According to HISS, a Si DB backed by three O atoms near the Si0.75Ge0.25(110)/SiO2 interface, Si0.75Ge0.25 strained to Si (a-SiO2 side of interface 2, d = 4.3 Å) (remark: one site in one model; the same calculation in HSE06 missed its lab check) has a transition level above valence band of Si0.75Ge0.25 (+1/0) of 0.79 eV.
At the TASK level, a Si vacancy near the interface of pseudomorphic Si0.75Ge0.25 on Si(001) (0.7 Å into the Si from interface 1, at a site bonded to 4 Si) (remark: one site in one model; one charge is only metastable; a nearby site is lower; a lower state of another sort isn't counted; the same calculation in HSE06 missed its lab check) shows a transition level above valence band of Si0.75Ge0.25 (+2/+1) of -0.33 eV and a transition level above valence band of Si0.75Ge0.25 (+1/0) of -0.26 eV.
At the HISS level, a Si vacancy with added H near the interface of HfO2/SiO2 on Si0.75Ge0.25(001) strained to Si (3.1 Å into the Si0.75Ge0.25 from interface 1, the upper (001) face of Si0.75Ge0.25 against SiO2) (remark: one site in one model; one charge is only metastable; the same calculation in HSE06 missed its lab check) shows a transition level above valence band of Si0.75Ge0.25 (+1/0) of -0.01 eV and a transition level above valence band of Si0.75Ge0.25 (-1/-2) of 1.43 eV.